Calculated properties

Calculations on CuVO3 (Im-3) (+1.6% biaxial strain in the (111) plane) with r²SCAN-L yield a density of states within about 0.4 eV of the Fermi level of 0.565 states/eV per atom.
With r2SCAN, we obtain for Fe10CoPd (C2/m) (+1% uniaxial strain along [010]) a density of states within about 0.4 eV of the Fermi level of 0.539 states/eV per atom, a spin polarisation near the Fermi level of -52.51 %, a largest spin moment on one atom of 3.024 μB, an energy relative to the unstrained cell of 0.519 meV/atom and a uniaxial stress, positive in tension of 1.217 GPa.
With GAM, we obtain for La2Co2NiPt (Pmma) (Pmma order with 0% unlike pairs) a density of states within about 0.4 eV of the Fermi level of 1.013 states/eV per atom, a spin polarisation near the Fermi level of -43.43 % and a largest spin moment on one atom of 1.568 μB.
With r2SCAN, we obtain for cubic Ni2SiS4 (Fd-3m) a density of states within about 0.4 eV of the Fermi level of 0.752 states/eV per atom.
With vdW-DF-C09, we obtain for monoclinic Ni3Pt4CoSi4 (Pm) a density of states within about 0.4 eV of the Fermi level of 0.314 states/eV per atom.
Calculations on tetragonal RhMoTi2 (P4/mmm) (ordered, space group P4/mmm, 67% unlike pairs) with PBEsol (remark: doubtful) yield a density of states within about 0.4 eV of the Fermi level of 0.744 states/eV per atom and an energy relative to the Fm-3m order of -2.960 meV/atom.
With PBEsol, we obtain for W4Ge3Si5 (Cm) (+2.4% biaxial strain in the (010) plane) a density of states within about 0.4 eV of the Fermi level of 0.209 states/eV per atom, an energy relative to the unstrained cell of 25.24 meV/atom and a mean in-plane stress, positive in tension of 11.29 GPa.
Calculations on triclinic W2Sc2BC2 (P1) (biaxial ε∥ = +0.8%, (001) plane) with HSE06 yield a density of states within about 0.4 eV of the Fermi level of 0.323 states/eV per atom, an energy relative to the unstrained cell of 2.181 meV/atom and a mean in-plane stress, positive in tension of 3.269 GPa.
With AM05, we obtain for orthorhombic Sc4AsTeSeS (Imma) (ordered, space group Imma, 50% unlike pairs) a density of states within about 0.4 eV of the Fermi level of 0.473 states/eV per atom.
Calculations on monoclinic V7NbB8 (C2) (biaxial ε∥ = +1%, (001) plane) with v2-sregTM yield a density of states within about 0.4 eV of the Fermi level of 0.366 states/eV per atom.
Calculations on trigonal ordered RuSi0.5Ge0.5 (P3m1) with WC (remark: doubtful) yield a density of states within about 0.4 eV of the Fermi level of 0.218 states/eV per atom.
With optPBE-vdW, we obtain for triclinic WCrO4 (P-1) a density of states within about 0.4 eV of the Fermi level of 0.161 states/eV per atom, a spin polarisation near the Fermi level of 46.52 % and a largest spin moment on one atom of 2.711 μB.